Computed values

crystal; symmetry; functional; volume [Å³ per atom]
CsRbH2Br2Cl2; C2; PET-OMat-S (machine-learned potential); 33